Simulation summary

We ran r2SCAN+rVV10 on Fe1 Se3 Tl1 U1 (space group Cmcm) and found that its magnetic moment at the Fe site is 3.14 Bohr magnetons and its magnetic moment at the U site is -2.21 Bohr magnetons.
We ran r2SCAN+U on Co1 F6 Mg1 Sr1 (space group P-31c) and found that its magnetic moment at the Co site is 2.65 Bohr magnetons.